DFT results

## CuAuAg7 (P312)
r2SCAN meta-GGA results
bulk modulus B: 113 GPa

## HfTa₂NbC₄ (No. 25)
HSE06 hybrid DFT results
density of states within about 0.4 eV of the Fermi energy: 0.272 states/eV per atom